DFT results

r2SCAN+rVV10 predicts that a surface N atom (bonded to 2 H and Al, and to Al of the adsorbate; donating an H bond to N; level with the adsorbate-free surface's top heavy atom) beside the adsorbed product of the step N-H* + N-AlMe2* → (N)2AlMe* + CH4 (earlier: AlMe3 monomer binds at N-H and loses Me as CH4) on NH₂/H-terminated AlN(101̄0) (one NH₂ on each top-layer Al, one H on each top-layer N) (adsorption density 1.08 nm⁻²) (remark: the product may have lower forms) has a N-H bond length (min) of 1.02 Å, a max. N-H bond distance of 1.03 Å, a N–Al bond length of 1.90 Å, a surface–adsorbate N–Al bond length of 1.91 Å and a d(H···N) of the donated H-bond of 1.93 Å. r2SCAN+rVV10 predicts that a surface N atom (bonded to 2 H and Si, and to Hf of the adsorbate; 0.1 Å above the adsorbate-free surface's top heavy atom) beside the adsorbed product of the step N-Hf(NMe2)3* + NH3 → N-Hf(NH2)(NMe2)2* + HNMe2 (earlier: Hf(NMe2)4 binds at N-H and loses NMe2 as HNMe2) on β-Si3N4(0001) with 6.0 NH2 and 6.0 NH per nm² (coverage 0.67 per nm²) (remark: the product may have lower forms) has a N-H bond length (min) of 1.01 Å, a max. N-H bond distance of 1.02 Å, a N–Si bond length of 1.76 Å and a surface–adsorbate N–Hf bond length of 2.55 Å.